First-principles data

Compound, Case, Method, Remark, Reaction entropy at 298 K and 1 bar [J/(mol K)], Zero-point contribution to the reaction enthalpy [kJ/mol]
the gas-phase reaction Mo(MeCp)(CO)2(NO) + Si(OH)(NH2)3 → Mo(OSi(NH2)3)(CO)2(NO) + MeCpH, second reactant: a molecular model of a silanol on nitride; surface modeled: silicon nitride; MeCpH: 1-methylcyclopentadiene, ωB97X-D3(BJ), "the new group bends back onto the metal, which a surface may not allow", -3.7, 0.4
the gas-phase reaction HfCp2Cl2 + SiF(OH)(OSiH3)2 → Hf(OSiF(OSiH3)2)Cp2Cl + HCl, second reactant: a molecular model of a silanol beside a fluoride; surface modeled: silica, ωB97X-D3(BJ), -, -73.8, -8.0
the gas-phase ligand exchange Nb(CH3)3Cl2 + Si2H6 → NbH(CH3)2Cl2 + CH3SiH2SiH3, -, ωB97X-D3(BJ), -, 21.7, 3.1
the gas-phase reaction Si(CH3)3(N(CH3)2) + Si(OH)(NH2)3 → Si(CH3)3(OSi(NH2)3) + HN(CH3)2, second reactant: a molecular model of a silanol on nitride; surface modeled: silicon nitride, ωB97X-D3(BJ), -, -12.6, 3.6
the gas-phase ligand exchange TiCpCl3 + AlH3 → TiHCpCl2 + AlH2Cl, -, ωB97X-D3(BJ), -, 5.3, 3.9
the gas-phase ligand exchange RuCl2(CO)3 + Si2H6 → RuHCl(CO)3 + SiH3SiH2Cl, -, ωB97X-D3(BJ), -, 21.3, 2.7
gas-phase reaction Hf(CH3O)3Cp + SiH3OH → Hf(OSiH3)(CH3O)2Cp + CH3OH, "second reactant: a molecular model of a lone silanol, in its smallest model; surface modeled: silica", ωB97X-D3(BJ), -, -7.8, 3.0
gas-phase ligand exchange Ti(N(CH3)2)4 + AlH(CH3)2 → TiH(N(CH3)2)3 + Al(N(CH3)2)(CH3)2, -, ωB97X-D3(BJ), -, -10.8, 5.2
gas-phase oxidative addition Cu(hfac) + Si2H6 → Cu(SiH3)2(hfac), hfac: hexafluoroacetylacetonate, ωB97X-D3(BJ), the bond is only partly broken in the product, -151.2, 5.2
the gas-phase insertion ZrCl4 + SiH2 → Zr(SiH2Cl)Cl3, -, ωB97X-D3(BJ), the bond is only partly broken in the product, -141.1, 14.7
the gas-phase silylation Ir(acac)(CO)2 + SiHCl3 → Ir(SiCl3)(CO)2 + Hacac, "Hacac: acetylacetone (enol), acac: acetylacetonate", ωB97X-D3(BJ), -, 31.8, 1.4
gas-phase reaction NH3 + Si(O)(OSiH3)2 → Si(OH)(NH2)(OSiH3)2, "second reactant: a molecular model of a silanone, which is an Si=O; surface modeled: silica", ωB97X-D3(BJ), -, -140.5, 7.9